Formula; Symmetry; System; Functional; Result
4H-SiC; P63mc; Sc on Si's site next to interstitial H, 4H polytype, charge 0, Cs symmetry, local vibrational mode: the 2nd highest of 4, a bend or wag of H across its bond to C; PBEsol at r2SCAN's lattice; wave number within the harmonic approximation 997 cm⁻¹
gaseous CoCl2; -; name: cobalt dichloride; ωB97X-D3(BJ); "mode 1 harmonic frequency (4 modes sorted low to high) 76 cm⁻¹; mode 2 harmonic frequency (4 modes sorted low to high) 79 cm⁻¹; mode 3 harmonic frequency (4 modes sorted low to high) 356 cm⁻¹; mode 4 harmonic frequency (4 modes sorted low to high) 512 cm⁻¹"